First-principles data

trigonal Se, (10-10) biaxial strain, ε = +1.6% by PET-OMat-S+D3(BJ) (machine-learned potential) (remark: without LO-TO splitting) → highest zone-center phonon 204 cm-1 [experiment: unstrained Se (trigonal, P3121): highest zone-centre phonon 237 cm⁻¹ (A1 mode, Raman scattering)]
β-tin Ge by GGA-PBE (remark: without LO-TO splitting) → highest zone-center phonon 152 cm-1 [experiment: Ge (diamond, Fd-3m): highest zone-centre phonon 300.7 cm⁻¹ (single crystal, 298 K, Raman scattering)]
MgPbSeTe [R3m, rhombohedral] by rVV10 (remark: without LO-TO splitting) → highest zone-center phonon 281 cm-1
MgZnO2 [Pmn21], -2.4% uniaxial strain along [001] by rigid-ion Morse (force field) (remark: without LO-TO splitting) → highest zone-center phonon 695 cm-1
Pb₈CdAu [C222, orthorhombic] by PET-OMat-S (machine-learned potential) (remark: without LO-TO splitting) → highest zone-center phonon 120 cm-1
Au₂Sr [P6/mmm, hexagonal], (0001) biaxial strain, ε = -1% by r²SCAN (remark: without LO-TO splitting) → highest zone-center phonon 130 cm-1
Zn₂Au [I4/mmm, tetragonal], +2.25% strain applied along the [110] axis by vdW-DF-cx (remark: without LO-TO splitting) → highest zone-center phonon 227 cm-1
rutile NiF2 [P42/mnm], +1% biaxial strain in the (001) plane by GGA-PBEsol (remark: doubtful; without LO-TO splitting) → highest zone-center phonon 418 cm-1
Mg₇Li [P-6m2, hexagonal], (0001) biaxial strain, ε = +1% by CHGNet 0.3.0 (machine-learned potential) (remark: without LO-TO splitting) → highest zone-center phonon 228 cm-1
PtAu [P-6m2], +1.5% biaxial strain in the (0001) plane by PET-OMAD-S (machine-learned potential) (remark: without LO-TO splitting) → highest zone-center phonon 173 cm-1
GaAl₃O₆ [Cm, monoclinic] by PET-MAD-S 1.6 (machine-learned potential) (remark: without LO-TO splitting) → highest zone-center phonon 814 cm-1
CsCl-type SiRu [Pm-3m, cubic], (001) biaxial strain, ε = +1.6% by PET-OMat-S (machine-learned potential) (remark: without LO-TO splitting) → highest zone-center phonon 210 cm-1
GeSiO4 [Cmmm], +2% biaxial strain in the (001) plane, other dimensions held by GGA-PBEsol (remark: without LO-TO splitting) → highest zone-center phonon 823 cm-1
fluorite-type CoSi₂ [Fm-3m, cubic], (111) biaxial strain, ε = -0.75% by PET-OMAD-S (machine-learned potential) (remark: without LO-TO splitting) → highest zone-center phonon 346 cm-1
Al₂GaAs₃ [I-4m2, tetragonal], +2% axial strain along [001] at fixed cross-section by GFN1-xTB (tight binding) (remark: without LO-TO splitting) → highest zone-center phonon 345 cm-1
Al₂PSb [R3m, rhombohedral], (0001) biaxial strain, ε = -1.6% by GGA-PBEsol (remark: without LO-TO splitting) → highest zone-center phonon 419 cm-1